We ran DD-RSH-CAM on the W_Zn defect in MgZn7Se8 (F-43m) (ordered-alloy cell, site 4b, Se coordination number 4, mean interatomic distance to these Se atoms 2.47 Å) and found that its distance from the W atom to its nearest neighbour, Se (charge -1) is 2.54 Å and its displacement of the W atom from the lattice site (charge -1) is 0.15 Å.